First-principles data

diffusion of the interstitial F along the (114)[1-10] symmetric tilt grain boundary in C11b WSi2; RPBE (remark: not checked against measurements; some host atoms leave their sites in the lowest form); defect segregation energy with respect to bulk WSi₂ (negative = bound): -3.29 eV
diffusion of the Si self-interstitial along the coincidence interface of tetragonal WSi2(110) with Si-terminated 3C-SiC(111), matched at 4:9 surface cells, rotated by 0.2°, SiC strained by -1.7% and -2.5%; r²SCAN (remark: this method missed its lab check; an idealized interface); defect segregation energy with respect to bulk WSi₂ (negative = bound): -3.55 eV